oxygen vacancy (V_O) in amorphous InGaZnO4 quenched at 3 K/ps, number of atoms: 168, sample index: 5 by r2SCAN (remark: a learned potential made the glass; not checked against measurements) => average relative energy across all O sites, each only locally relaxed, with the most stable configuration found as zero, charge +2 1.76 eV, SD of the energy distribution over all O sites, charge +2, each site only locally relaxed 0.84 eV
Ti2CN [I4_1/amd], Cu at an interstitial site (Cu_i), ordered phase of the alloy by optB86b-vdW on r2SCAN geometries (remark: not checked against measurements) => solution energy of Cu relative to bulk Cu 6.63 eV
amorphous SiO2 with 4.1 OH per nm², tricarbonyl(1,3-cyclohexadiene)ruthenium adsorbed, 1.45 nm² cell, gas at 10 Pa by transition-state theory on HSE06-D3(BJ)//r2SCAN+rVV10 (remark: not checked against measurements; one patch of a glass that a learned potential made; the slab has a lower form) => log10 of the equilibrium fractional coverage by the intact molecule at 250 °C, ignoring reactions -5.9
amorphous HfO2 film surface with an areal OH density of 6.7/nm², reaction O-H* + Hf(NEtMe)4 → O-Hf(NEtMe)3* + HNEtMe (Hf(NEtMe)4 = tetrakis(ethylmethylamido)hafnium) at a full inhibitor layer of aniline (bound by aniline + OH* → C6H6N* + H2O; 4.2 per nm²), 1.19 nm² surface unit cell, gas-phase pressure of 10 Pa by transition-state theory on ωB97M-V//r2SCAN+rVV10 (remark: not checked against measurements; a surface atom is drawn up, over an unknown barrier; an unconfirmed saddle; one patch of a glass that a learned potential made; with estimated vibrations) => log10 of the reverse rate constant in s⁻¹ at 250 °C -0.4, base-10 logarithm of the reactive sticking coefficient, 250 °C -22.7
reaction Mo(CH2CHCH2)Cp(CO)2(g) + 16/3 O3(g) → Mo(s) + 8 CO2(g) + 2 CO(g) + 5 H2(g) by CCSD(T) with measured sublimation enthalpies => change in enthalpy on reaction, ΔH, at 298 K -41.57 eV
amorphous In-Ga-Zn-O (In:Ga:Zn = 1:3:6), O atom (bonded to 1 Ga and 2 Zn; 2.67 Å from the defect) at interstitial H (charge -1; as a hydroxyl; nearest metals Zn at 2.4 Å, Zn at 2.5 Å, Zn at 2.6 Å, Ga at 2.6 Å and Zn at 3.0 Å) by r2SCAN (remark: such values missed their lab check; a learned potential made the glass; metals trap two of the electrons, and in HSE06 such forms are almost never as stable as charge +1; includes a lasting rearrangement of the glass) => oxygen-17 quadrupolar coupling C_Q -4.08 MHz, EFG tensor asymmetry 0.83
BH3(ads) on Rh(211) by RPBE//rev-vdW-DF2 (remark: the same calculation in rev-vdW-DF2 missed its lab check) => adsorption energy, with more negative values meaning stronger binding -2.15 eV
amorphous Al2O3 film surface with an areal OH density of 7.2/nm², W(CO)6 adsorbed on a full inhibitor layer of aniline (bound by aniline + OH* → C6H6N* + H2O; 4.5 per nm²), A = 1.11 nm² per cell by rev-vdW-DF2//r2SCAN+rVV10 (remark: not checked against measurements; one patch of a glass that a learned potential made; the slab has a lower form) => ΔE_ads for the molecularly adsorbed state (negative = stable) -0.30 eV
Ru [P63/mmc], solute Sn on the (0001) surface, unreconstructed, with the B step (close-packed, with a triangular microfacet), on the vicinal (01-19) surface with terraces 10.5 Å wide on average, between A and B steps in turn, one Sn per 8.1 Å of step, with Sn in place of a top-layer Ru atom at the step's foot by PBEsol => vertical position with respect to the bulk-terminated step edge (positive upward) -1.88 Å, lateral offset from the unrelaxed step edge toward the lower terrace 0.95 Å, nearest Sn–Ru separation 2.66 Å
Cu [Fm-3m], Ir on Cu's site by r2SCAN + defect scattering theory => dilute-limit defect resistivity per at.% 5.31 μΩ cm per at.%
elemental silicon-I, Al at an interstitial site (Al_i), q = +1, defect density 1×10²⁰ cm⁻³, RTA at 300 K, without phonon-carrier scattering by r2SCAN + T-matrix and Boltzmann transport (remark: this method missed its lab check on dopants that give free carriers) => frequency up to which the spectral thermal conductivity integrates to 50% of κ_lat 1.8 THz, phonon mean free path (MFP) at which cumulative κ reaches 50% of the total 1200 nm
isolated system of one neutral neon atom and one neutral barium atom, lowest electronic state found, classical scattering, repulsive part of the potential, vs. center-of-mass energy by scalar-relativistic CCSD(T) (remark: not checked against measurements; the basis may hold a barely bound electron too tightly) => momentum-transfer cross section at 3000 eV 0.499 Å²